Calculated properties

Ca3AgHf3F20 (No. 176)
functional: r2SCAN
energy above the hull (EAH): 13 meV per atom
E_coh per atom: 5.53 eV atom⁻¹
ρ_calc: 4.64 g/cm3

AcAuGa6 (P4/mmm)
functional: r2SCAN
number of electrons in occupied 4s states per Ga atom: 1.1
gallium 4s band centre (filled states only, Fermi level at zero): -6.72 eV
number of electrons in occupied 4p states per Ga atom: 2.1
gallium 4p band centre (filled states only, Fermi level at zero): -3.80 eV

TlAcW2O8 (No. 15)
functional: HSE06
computed energy gap: 4.92 eV

Ca2Rh2GaSn3 (No. 8)
functional: r2SCAN
Drude plasma energy ħΩ_p: 4.25 eV
r.m.s. Fermi speed: 6.12 ×10⁵ m/s
ρ0 × λ: 17.5 ×10⁻¹⁶ Ω m²
lowest Drude plasma frequency: 3.68 eV
max. plasma freq.: 5.15 eV
ρλ along the most favorable axis: 12.6 ×10⁻¹⁶ Ω m²

SrLaCuGaO5 (Cm)
functional: r2SCAN
mean local plus induced spin moment per Cu atom: 0.63 μB

SrPuN2 (No. 194)
functional: r2SCAN shifted to the HSE06 gap
computed absorption onset energy minus bandgap: 0.00 eV
threshold energy for direct absorption of 10 per micrometer: 1.88 eV
α_dir(589 nm): 23 per μm
ideal solar cell efficiency for a 0.5 μm thick absorber with direct absorption only: 33.3 %

ScNiCu2 (I4/mmm)
functional: r2SCAN
L*: 78
color coordinate a*: 1
CIELAB b* (+ yellow, − blue): 0.00
C*ab: 1

K2FePu3O12 (No. 12)
functional: r2SCAN
saturation magnetisation μ_0M_s: 0.38 T

C9H9ClCuN5 (No. 2)
functional: r2SCAN+rVV10
elastic stiffness C45: -6.9 GPa
elastic stiffness C46: 3.7 GPa
elastic stiffness C56: -5.2 GPa

SrCuThSe4 (No. 11)
functional: r2SCAN+rVV10
abs(CQ) for Cu: 20.5 MHz
highest pure quadrupole resonance frequency of copper: 11.7 MHz
Th-site Vzz: 17.0 ×10²¹ V/m²
EFG asymmetry parameter η at the Th site: 0.43
abs(CQ) for Th: 1279 MHz
highest pure quadrupole resonance frequency of thorium: 371 MHz

FrAlH2 (No. 63)
functional: HSE06
computed direct band gap: 1.40 eV
computed band-gap energy (incl. SOC): 1.33 eV
computed minimum direct band gap with spin-orbit coupling: 1.40 eV

ordered TaW0.5Mo0.5 (No. 225)
functional: r2SCAN
L*: 76
color coordinate a*: 3
CIELAB b* (+ yellow, − blue): 0.00
C*ab: 3

Rb2TcI6 (No. 225)
functional: r2SCAN+rVV10
volume per atom: 39.6 A^3/atom

V2ReSi (No. 40)
functional: r2SCAN
Fermi-level DOS projected onto V 3d orbitals (per eV per V atom): 0.71
Fermi-level DOS projected onto Re 5d orbitals (per eV per Re atom): 0.39
Fermi-level DOS projected onto Si 3p orbitals (per eV per Si atom): 0.086

GaSiP3 (No. 62)
functional: r2SCAN
Drude plasma energy ħΩ_p: 0.39 eV
r.m.s. Fermi speed: 2.10 ×10⁵ m/s
ρ0 × λ: 726 ×10⁻¹⁶ Ω m²
lowest Drude plasma frequency: 0.25 eV
max. plasma freq.: 0.45 eV
ρλ along the most favorable axis: 547 ×10⁻¹⁶ Ω m²

SrPdIn4 (No. 63)
functional: r2SCAN
formation energy from the elements: -0.55 eV atom⁻¹

BiIn2GaI6 (No. 146)
functional: r2SCAN+rVV10
number of electrons in occupied 4s states per Ga atom: 1.9
occupied Ga 4s band centre relative to the VBM: -4.09 eV
number of electrons in occupied 4p states per Ga atom: 1.2
number of electrons in occupied 5p states per I atom: 5.2
occupied I 5p band centre relative to the VBM: -2.56 eV

GaIr2O6 (P321)
functional: r2SCAN
volume per atom: 10.2 A^3/atom

NaLi2VF6 (No. 146)
functional: r2SCAN+U
saturation magnetisation μ_0M_s: 0.21 T

NiCu3 (No. 59)
functional: r2SCAN
elastic stiffness C11: 317 GPa
elastic stiffness C12: 114 GPa
elastic stiffness C13: 103 GPa
elastic stiffness C22: 254 GPa
elastic stiffness C23: 167 GPa
elastic stiffness C33: 271 GPa

Sr2TaMoO6 (No. 14)
functional: r2SCAN+U
absolute value of the spin moment μS at the Mo site (SOC included): 1.67 μB

Ca2Rh3Ir2B4 (No. 69)
functional: r2SCAN
number of electrons in occupied 4d states per Rh atom: 8.3
rhodium 4d band centre (filled states only, Fermi level at zero): -3.34 eV
number of electrons in occupied 5d states per Ir atom: 8.0
iridium 5d band centre (filled states only, Fermi level at zero): -3.27 eV
number of electrons in occupied 2p states per B atom: 2.5
boron 2p band centre (filled states only, Fermi level at zero): -4.12 eV

Zr2ON2 (I4/mmm)
functional: r2SCAN
energy above the hull (EAH): 53 meV per atom
E_coh per atom: 7.11 eV atom⁻¹
ρ_calc: 4.23 g/cm3

Zn(NH3)CO3 (Pna21)
functional: r2SCAN+rVV10
N-site Vzz: -4.22 ×10²¹ V/m²
EFG asymmetry parameter η at the N site: 0.04
abs(CQ) for N: 2.09 MHz
highest pure quadrupole resonance frequency of nitrogen: 1.58 MHz